Calculated properties

Task: estimate the r2SCAN+rVV10 result for a Mo atom (in Cl3HMoO; bonded to O and 3 Cl, and to 2 O of the surface) of the adsorbed product of the step O-MoCl4* + H2O → O-MoCl3(OH)* + HCl (earlier: MoCl5 binds at O-H and loses Cl as HCl) on hydroxylated (1̄11) surface of monoclinic HfO₂ with 2.3 terminal and 2.3 bridging OH groups per nm² (0.76 nm⁻² coverage) (remark: the product may have lower forms).
Answer: Mo–O bond length 2.15 Å, shortest Mo–Cl bond length 2.31 Å, longest Mo–Cl bond length 2.51 Å, d_min(Mo_ads–O_surf) 1.69 Å, longest adsorbate–surface Mo–O bond 2.05 Å and height relative to the topmost heavy atom of the surface before adsorption 0.9 Å